Relaxed structures from a DFT study of the gas-phase oxidative addition Rh(hfac)(CO)2 + CH3CH2I → Rh(C2H5)(hfac)I(CO)2; hfac: hexafluoroacetylacetonate

They can include metastable forms and fragments. Learned potentials proposed many of the starting structures.

A free molecule (9 C, 6 F, 6 H, 1 I, 4 O and 1 Rh atoms, singlet), relaxed in ωB97X-D3(BJ):
27
pbc="F F F"
Rh -1.14 -0.551 -0.49
C -2.499 -1.118 0.987
H -2.584 -2.211 0.931
H -3.482 -0.691 0.732
C -2.056 -0.686 2.373
H -1.089 -1.13 2.644
H -2.808 -1.025 3.106
H -1.962 0.405 2.465
C -2.185 -1.549 -1.687
O -2.819 -2.147 -2.408
C -2.111 1.137 -0.673
O -2.679 2.109 -0.754
I 0.146 -2.785 -0.152
O 0.094 0.359 0.885
C 1.307 0.656 0.689
C 2.051 0.66 -0.486
H 3.099 0.941 -0.433
C 1.491 0.377 -1.749
O 0.326 0.029 -2.022
C 2.386 0.547 -3.003
F 1.933 1.577 -3.74
F 3.67 0.796 -2.696
F 2.347 -0.557 -3.757
C 1.993 1.107 2
F 3.303 1.348 1.846
F 1.852 0.167 2.944
F 1.415 2.237 2.446
